DFT results

We ran derived from AMSET without the carriers' screening of phonons (r²SCAN's bands fitted to HSE06's, with spin-orbit coupling), and from the phonons' Boltzmann equation (r²SCAN) on tetragonal Ag2MgSiS4 (space group No. 121) and found that its peak n-type ZT at 900 K with the lattice thermal conductivity scaled from 300 K is 0.65.

We ran derived from AMSET without the carriers' screening of phonons (r²SCAN's bands fitted to HSE06's, with spin-orbit coupling), and from the phonons' Boltzmann equation (r²SCAN) on ilmenite-type CuVO3 (space group No. 148) and found that its peak n-type ZT at 900 K with the lattice thermal conductivity scaled from 300 K is 0.786.

When pyrite-type MgSe2 is calculated with derived from AMSET without the carriers' screening of phonons (r²SCAN's bands fitted to HSE06's, with spin-orbit coupling), and from the phonons' Boltzmann equation (r²SCAN), the peak n-type ZT at 900 K with the lattice thermal conductivity scaled from 300 K is 0.592.

When tetragonal AgZn2InS4 (space group No. 121) is calculated with derived from AMSET without the carriers' screening of phonons (r²SCAN's bands fitted to HSE06's, with spin-orbit coupling), and from the phonons' Boltzmann equation (r²SCAN), the peak n-type ZT at 900 K with the lattice thermal conductivity scaled from 300 K is 0.364.

When rhombohedral Mg2GaSbO6 (space group No. 146) is calculated with derived from AMSET without the carriers' screening of phonons (r²SCAN's bands fitted to HSE06's, with spin-orbit coupling), and from the phonons' Boltzmann equation (r²SCAN), the peak n-type ZT at 900 K with the lattice thermal conductivity scaled from 300 K is 0.0485.

We ran derived from AMSET without the carriers' screening of phonons (r²SCAN's bands fitted to HSE06's, with spin-orbit coupling), and from the phonons' Boltzmann equation (r²SCAN+rVV10) on BiAl2Se4 (space group P4/nnc) and found that its peak n-type ZT at 900 K with the lattice thermal conductivity scaled from 300 K is 0.089.

When Zn2SiO4-III (space group Pnma) is calculated with derived from AMSET without the carriers' screening of phonons (r²SCAN's bands fitted to HSE06's, with spin-orbit coupling), and from the phonons' Boltzmann equation (r²SCAN), the peak n-type ZT at 900 K with the lattice thermal conductivity scaled from 300 K is 0.056.

When Zn4SeS3 (space group R3m) is calculated with derived from AMSET without the carriers' screening of phonons (r²SCAN's bands fitted to HSE06's, with spin-orbit coupling), and from the phonons' Boltzmann equation (r²SCAN), the peak n-type ZT at 900 K with the lattice thermal conductivity scaled from 300 K is 0.077.

We ran derived from AMSET without the carriers' screening of phonons (r²SCAN's bands fitted to HSE06's, with spin-orbit coupling), and from the phonons' Boltzmann equation (r²SCAN) on orthorhombic ordered Mg0.5Cd0.5O (space group No. 33) (temperature: 900, bands: hse06, carriers: electrons, doping: 19) and found that its peak n-type ZT at 900 K with the lattice thermal conductivity scaled from 300 K is 0.0733.

We ran derived from AMSET without the carriers' screening of phonons (r²SCAN's bands fitted to HSE06's, with spin-orbit coupling), and from the phonons' Boltzmann equation (r²SCAN) on CdGeO3 (space group C2/c) and found that its peak n-type ZT at 900 K with the lattice thermal conductivity scaled from 300 K is 0.1503.

We ran derived from AMSET without the carriers' screening of phonons (r²SCAN's bands fitted to HSE06's, with spin-orbit coupling), and from the phonons' Boltzmann equation (r²SCAN+rVV10) on CsPO3 (space group P21/c) and found that its peak n-type ZT at 900 K with the lattice thermal conductivity scaled from 300 K is 0.191.

We ran derived from AMSET without the carriers' screening of phonons (r²SCAN's bands fitted to HSE06's, with spin-orbit coupling), and from the phonons' Boltzmann equation (r²SCAN) on monoclinic Cu2Al2TeS3 (space group No. 5) and found that its peak n-type ZT at 900 K with the lattice thermal conductivity scaled from 300 K is 0.407.

We ran derived from AMSET without the carriers' screening of phonons (r²SCAN's bands fitted to HSE06's, with spin-orbit coupling), and from the phonons' Boltzmann equation (r²SCAN+rVV10) on Zn4Se3S (space group R3m) and found that its peak n-type ZT at 900 K with the lattice thermal conductivity scaled from 300 K is 0.098.

We ran derived from AMSET without the carriers' screening of phonons (r²SCAN's bands fitted to HSE06's, with spin-orbit coupling), and from the phonons' Boltzmann equation (r²SCAN+rVV10) on tetragonal AgBe2GaTe4 (space group No. 121) and found that its peak n-type ZT at 900 K with the lattice thermal conductivity scaled from 300 K is 0.378.

We ran derived from AMSET without the carriers' screening of phonons (r²SCAN's bands fitted to HSE06's, with spin-orbit coupling), and from the phonons' Boltzmann equation (r²SCAN) on tetragonal Cd5OS4 (space group No. 119) and found that its peak n-type ZT at 900 K with the lattice thermal conductivity scaled from 300 K is 0.192.

When orthorhombic CdBe2Se3 (space group No. 36) (temperature: 900, bands: hse06, carriers: electrons, doping: 19) is calculated with derived from AMSET without the carriers' screening of phonons (r²SCAN's bands fitted to HSE06's, with spin-orbit coupling), and from the phonons' Boltzmann equation (r²SCAN+rVV10), the peak n-type ZT at 900 K with the lattice thermal conductivity scaled from 300 K is 0.104.

We ran derived from AMSET without the carriers' screening of phonons (r²SCAN's bands fitted to HSE06's, with spin-orbit coupling), and from the phonons' Boltzmann equation (r²SCAN) on trigonal InGeO3 (space group No. 162) and found that its peak n-type ZT at 900 K with the lattice thermal conductivity scaled from 300 K is 0.0369.

We ran derived from AMSET without the carriers' screening of phonons (r²SCAN's bands fitted to HSE06's, with spin-orbit coupling), and from the phonons' Boltzmann equation (r²SCAN+rVV10) on orthorhombic BaSrMgP2 (space group No. 36) (temperature: 900, bands: hse06, carriers: electrons, doping: 19) and found that its peak n-type ZT at 900 K with the lattice thermal conductivity scaled from 300 K is 0.343.

We ran derived from AMSET without the carriers' screening of phonons (r²SCAN's bands fitted to HSE06's, with spin-orbit coupling), and from the phonons' Boltzmann equation (r²SCAN+rVV10) on trigonal ZrS2 (zirconium disulfide) (space group No. 164) and found that its peak n-type ZT at 900 K with the lattice thermal conductivity scaled from 300 K is 0.423.

We ran derived from AMSET without the carriers' screening of phonons (r²SCAN's bands fitted to HSE06's, with spin-orbit coupling), and from the phonons' Boltzmann equation (r²SCAN+rVV10) on ZrSnTe4 (space group Cmc21) and found that its peak n-type ZT at 900 K with the lattice thermal conductivity scaled from 300 K is 0.935.

We ran derived from AMSET without the carriers' screening of phonons (r²SCAN's bands fitted to HSE06's, with spin-orbit coupling), and from the phonons' Boltzmann equation (r²SCAN) on ZrSnO4 (space group P2/c) (temperature: 300) and found that its peak n-type ZT at 900 K with the lattice thermal conductivity scaled from 300 K is 0.115.

When tetragonal Cd2PI (space group No. 122) is calculated with derived from AMSET without the carriers' screening of phonons (r²SCAN's bands fitted to HSE06's, with spin-orbit coupling), and from the phonons' Boltzmann equation (r²SCAN), the peak n-type ZT at 900 K with the lattice thermal conductivity scaled from 300 K is 0.684.

When monoclinic CuCdAlS3 (space group No. 8) is calculated with derived from AMSET without the carriers' screening of phonons (r²SCAN's bands fitted to HSE06's, with spin-orbit coupling), and from the phonons' Boltzmann equation (r²SCAN), the peak n-type ZT at 900 K with the lattice thermal conductivity scaled from 300 K is 0.258.

When rhombohedral Bi2MgTe4 (space group No. 166) is calculated with derived from AMSET without the carriers' screening of phonons (r²SCAN's bands fitted to HSE06's, with spin-orbit coupling), and from the phonons' Boltzmann equation (r²SCAN+rVV10), the peak n-type ZT at 900 K with the lattice thermal conductivity scaled from 300 K is 0.58.